Q: What does HISS give for CrAu8Ag2 (001) (space group P-1) (7.6 Å film) (remark: not the ground state)?
A: The density of states N(E) averaged over approximately EF ± 0.2 eV is 0.237 states/eV per atom, the spin polarization near EF is -11.84 % and the maximum atom-resolved spin moment is 4.223 μ_B.

Task: estimate the DFT-PBEsol result for Co3Pt3Ni (11-20) (space group R3m) (5.3 Å film).
Answer: density of states N(E) averaged over approximately EF ± 0.2 eV 1.319 states/eV per atom, spin polarization near EF -58.12 % and maximum atom-resolved spin moment 2.104 μ_B

Task: estimate the DFT-HSE06 result for a two-dimensional structure of NbW2S3Te3 (space group Cm) (3 layers).
Answer: density of states N(E) averaged over approximately EF ± 0.2 eV 0.291 states/eV per atom

Task: estimate the DFT-r2SCAN result for Y2ZnSn (010) (space group P2_1/m) (8.4 Å film).
Answer: density of states N(E) averaged over approximately EF ± 0.2 eV 0.858 states/eV per atom

Task: estimate the DFT-r2SCAN result for the (100) surface of Zr3TiMo2N6 (space group C2/m) (15.5 Å film).
Answer: density of states N(E) averaged over approximately EF ± 0.2 eV 0.656 states/eV per atom

Q: What does DFT-PBEsol give for the (10-10) surface of Y3IrAg2 (space group P-3m1) (12.8 Å film)?
A: The density of states N(E) averaged over approximately EF ± 0.2 eV is 0.731 states/eV per atom.

Task: estimate the HSE03 result for Hf2Co2Au (100) (space group P4/mbm) (3.5 Å film).
Answer: density of states N(E) averaged over approximately EF ± 0.2 eV 0.421 states/eV per atom and maximum atom-resolved spin moment 1.622 μ_B

Q: What does HISS give for L10 VRh (110) (21.0 Å film)?
A: The density of states N(E) averaged over approximately EF ± 0.2 eV is 0.675 states/eV per atom.

Task: estimate the DFT-r2SCAN result for the (100) surface of Pd3Cu7 (space group C2/m) (6.4 Å film) (remark: doubtful).
Answer: density of states N(E) averaged over approximately EF ± 0.2 eV 0.311 states/eV per atom

Task: estimate the DFT (LDA) result for Mg2Ga (10-10) (space group P-62m) (20.1 Å film).
Answer: density of states N(E) averaged over approximately EF ± 0.2 eV 0.334 states/eV per atom

Task: estimate the DFT-HSE06 result for Co2PtNi2 (space group C2/m).
Answer: density of states N(E) averaged over approximately EF ± 0.2 eV 0.371 states/eV per atom, spin polarization near EF -45.14 % and maximum atom-resolved spin moment 2.233 μ_B

Task: estimate the DFT-HSE06 result for scandium monotelluride (110) (space group P4/nmm) (11.3 Å film).
Answer: density of states N(E) averaged over approximately EF ± 0.2 eV 0.473 states/eV per atom

Task: estimate the DFT-HSE06 result for LaNi4In6 (001) (space group I-42m) (4.7 Å film).
Answer: density of states N(E) averaged over approximately EF ± 0.2 eV 0.354 states/eV per atom

Q: What does WC give for Ca2MgNi2 (100) (space group Immm) (6.2 Å film) (remark: doubtful)?
A: The density of states N(E) averaged over approximately EF ± 0.2 eV is 0.580 states/eV per atom.

Task: estimate the DFT-r2SCAN result for UPt (11-20) (space group R-3m) (5.7 Å film).
Answer: density of states N(E) averaged over approximately EF ± 0.2 eV 1.062 states/eV per atom, spin polarization near EF 41.72 % and maximum atom-resolved spin moment 2.745 μ_B

Task: estimate the DFT-r2SCAN result for a (10-11)-oriented film of diyttrium carbide (about 9 Å thick).
Answer: density of states N(E) averaged over approximately EF ± 0.2 eV 0.965 states/eV per atom

Task: estimate the DFT-HSE06 result for the (10-10) surface of Y3NiAl3Ge2 (space group P-62m) (11.9 Å film).
Answer: density of states N(E) averaged over approximately EF ± 0.2 eV 0.203 states/eV per atom

Task: estimate the DFT-HSE06 result for inverse Heusler Fe2CoAl.
Answer: density of states N(E) averaged over approximately EF ± 0.2 eV 0.509 states/eV per atom, spin polarization near EF -52.95 % and maximum atom-resolved spin moment 2.949 μ_B

Q: What does vdW-DF give for CrIr (101) (space group P4/mmm) (8.6 Å film)?
A: The density of states N(E) averaged over approximately EF ± 0.2 eV is 1.040 states/eV per atom.

Q: What does DFT-PBEsol give for Y2Co2Zn (space group Immm)?
A: The density of states N(E) averaged over approximately EF ± 0.2 eV is 0.724 states/eV per atom, the G_Hill is 39.18 GPa, the Hill Young's modulus EH is 104.0 GPa, the ν (Hill average) is 0.328, the isotropic aggregate VP is 4.723 km/s and the polycrystalline transverse sound velocity is 2.392 km/s.

Q: What does LDA (VWN) give for In3Ga2Sn2 (space group C2/m)?
A: The density of states N(E) averaged over approximately EF ± 0.2 eV is 0.427 states/eV per atom.

Q: What does HSE06+D3(BJ) give for a sheet of Hf2TaSe6 (space group R-3) (2 layers)?
A: The density of states N(E) averaged over approximately EF ± 0.2 eV is 0.344 states/eV per atom.

Q: What does DFT-PBEsol give for Pb2CGe (space group R3m)?
A: The density of states N(E) averaged over approximately EF ± 0.2 eV is 0.262 states/eV per atom and the Fermi-surface average of vF is 5.623 10⁵ m/s.

Q: What does DFT-r2SCAN give for Ag2Cu5 (101) (space group I4/mmm) (8.2 Å film)?
A: The density of states N(E) averaged over approximately EF ± 0.2 eV is 0.291 states/eV per atom.

Q: What does DFT-PBEsol give for a (010) film of Sr4RhAg (about 14 Å thick (on the ordered crystal's own axes), with Ca for the outermost Sr)?
A: The density of states N(E) averaged over approximately EF ± 0.2 eV is 0.669 states/eV per atom.

Q: What does MS0 give for Y3Ni2Zn (space group P4/mmm)?
A: The density of states N(E) averaged over approximately EF ± 0.2 eV is 0.708 states/eV per atom.

Task: estimate the DFT-PBEsol result for ZrMo2SiC4 (space group P3m1).
Answer: density of states N(E) averaged over approximately EF ± 0.2 eV 0.336 states/eV per atom, G_Hill 73.71 GPa, Hill Young's modulus EH 197.3 GPa, elastic stiffness coefficient c11 348.9 GPa, elastic stiffness coefficient c12 221.5 GPa and elastic stiffness coefficient c13 104.1 GPa

Q: What does DFT-r2SCAN give for the (100) surface of Si2C (space group I-4m2) (9.7 Å film)?
A: The density of states N(E) averaged over approximately EF ± 0.2 eV is 0.137 states/eV per atom.

Q: What does DFT-r2SCAN give for a (100)-oriented film of Ba2As (about 10 Å thick)?
A: The density of states N(E) averaged over approximately EF ± 0.2 eV is 0.627 states/eV per atom.

Task: estimate the r²SCAN+rVV10 result for Mg2Rh2Al (100) (space group P4/mbm) (9.4 Å film).
Answer: density of states N(E) averaged over approximately EF ± 0.2 eV 0.418 states/eV per atom

Task: estimate the DFT-r2SCAN result for Ca2BiS (11-20) (space group R-3m) (6.0 Å film) (remark: doubtful).
Answer: density of states N(E) averaged over approximately EF ± 0.2 eV 0.441 states/eV per atom

Task: estimate the DFT (LDA) result for TaNb2Mo5 (100) (space group I4/mmm) (9.0 Å film).
Answer: density of states N(E) averaged over approximately EF ± 0.2 eV 0.782 states/eV per atom